Simulation summary

PBEsol+DMFT run on PtPd2 [Cmcm] finished: computed band gap = 0.00 eV
HSE run on Al2NbCu [P4/mmm, No. 123] finished: density of states within about 0.2 eV of the Fermi level = 0.211 states/eV per atom, mean Fermi velocity = 7.257 10⁵ m/s
GGA-PBEsol run on InZn2Nb3 [P4/mmm, No. 123] finished: density of states within about 0.2 eV of the Fermi level = 0.494 states/eV per atom
r2SCAN+rVV10+SOC run on TaVGa2 [Pm] finished: computed band gap = 0.00 eV
r²SCAN run on Y3AsS2 [P-3m1], on the lattice of Sc3AsS2 finished: phonon-limited resistivity at 300 K = 14.3 μΩ cm
r²SCAN run on Ir3Sc4 [R-3m, No. 166] finished: volume = 18.6 Å³ per atom
WC run on Tl2YLuTe3S [Pm, No. 6] finished: volume = 30.6 Å³ per atom
GGA-PBEsol run on InNb4SiC2 [P-6m2, No. 187] finished: elastic constant C33 = 295.2 GPa, elastic constant C44 = 145.2 GPa, Poisson's ratio (Hill average) = 0.272, longitudinal speed of sound in a polycrystal = 6.555 km/s, transverse speed of sound in a polycrystal = 3.669 km/s, elastic Debye temperature = 497.9 K